Calculated properties

crystal; theory; remark; result
CsCl-type TmTl(111) grown on fcc Cu(111); r2SCAN+rVV10; -; "work of separation 2.32 J/m²; shortest distance across 2.62 Å; contact potential -0.699 eV"
monoclinic NbAs2(001) grown on rhombohedral MoS2(0001); r2SCAN+rVV10; this method failed a lab check: work of separation; work of separation 1.06 J/m²
antifluorite Rh2P(110) grown on α-V3S(110); r2SCAN+rVV10; -; "work of separation 3.21 J/m²; shortest distance across 2.24 Å; contact potential 1.29 eV"
hexagonal Zr(0001) grown on trigonal Nd2O2S(0001); r2SCAN+rVV10; this method failed a lab check: work of separation; work of separation 1.83 J/m²
fcc Au(100) grown on cubic CoSi(100); r2SCAN+rVV10; -; "work of separation 2.56 J/m²; shortest distance across 2.37 Å; contact potential 0.521 eV"
orthorhombic BaH2(100) grown on cubic ZnS(110); r2SCAN+rVV10; -; "work of separation 1.12 J/m²; shortest distance across 1.63 Å; interface dipole -1.82 eV"
orthorhombic BiInO3(100) grown on cubic MgAl2O4(110); r2SCAN+rVV10; -; "work of separation 2.59 J/m²; shortest distance across 1.82 Å; interface dipole -0.264 eV"
Immm Ti3B4(001) on F-43m CdSe(110); r2SCAN+rVV10; this method failed a lab check: work of separation; work of separation 1.74 J/m²
hexagonal In2Se3(10-10) grown on rhombohedral RbDyS2(0001); r2SCAN+rVV10; -; "work of separation 0.665 J/m²; shortest distance across 2.53 Å; interface dipole 4.03 eV"
fcc Au(100) grown on rock-salt NaI(100); r2SCAN+rVV10; this method failed a lab check: work of separation; work of separation 0.526 J/m²
orthorhombic SrSnO3(001) grown on cuprite Cu2O(110); r2SCAN+rVV10; -; "work of separation 1.35 J/m²; shortest distance across 1.86 Å; interface dipole -0.242 eV"
CsCl-type TmTl(111) grown on cubic Rb2Te(111); r2SCAN+rVV10; this method failed a lab check: work of separation; work of separation 0.491 J/m²
rhombohedral Sb(0001) grown on grossite CaAl4O7(110), lattice match 2; r2SCAN+rVV10; this method failed a lab check: work of separation; work of separation 0.649 J/m²
orthorhombic Na2PtO2(001) grown on tetragonal HfO2(100), lattice match 3; r2SCAN+rVV10; -; "work of separation 1.13 J/m²; shortest distance across 2.15 Å; interface dipole -1.51 eV"
hexagonal NbSe2(0001) grown on orthorhombic Cs2P3(001); r2SCAN+rVV10; this method failed a lab check: work of separation; work of separation 0.535 J/m²
cubic LaNi2(111) grown on cubic TiC(100); r2SCAN+rVV10; -; "work of separation 2.39 J/m²; shortest distance across 1.89 Å; contact potential -1.56 eV"
Fm-3m TaN(100) on P63/mmc WS2(0001); r2SCAN+rVV10; this method failed a lab check: work of separation; work of separation 0.827 J/m²
bcc Li(100) grown on bcc Ta(100), lattice match 3; r2SCAN+rVV10; -; "work of separation 1.69 J/m²; shortest distance across 2.83 Å; contact potential -0.882 eV"
body-centered tetragonal In(101) grown on rhombohedral CuGaO2(11-20); r2SCAN+rVV10; this method failed a lab check: work of separation; work of separation 0.979 J/m²
B2 VTc(110) grown on rhombohedral Ba3W2O9(01-12); r2SCAN+rVV10; this method failed a lab check: work of separation; work of separation 1.22 J/m²
orthorhombic ScAlN2(100) [wurtzite (11-20)] grown on monoclinic HfS3(001); r2SCAN+rVV10; -; "work of separation 0.586 J/m²; shortest distance across 2.77 Å; interface dipole -1.29 eV"
fcc Ni(100) grown on fcc Cu(100), lattice match 2; r2SCAN+rVV10; -; "work of separation 4.78 J/m²; shortest distance across 2.48 Å; contact potential 0.403 eV"
TiSi2(010) (Cmcm) grown on orthorhombic CrSBr(001); r2SCAN+rVV10; this method failed a lab check: work of separation; work of separation 0.965 J/m²
P6/mmm YSi2(10-10) on I-43d Y2C3(100); r2SCAN+rVV10; -; "work of separation 2.03 J/m²; shortest distance across 2.43 Å; contact potential 1.72 eV"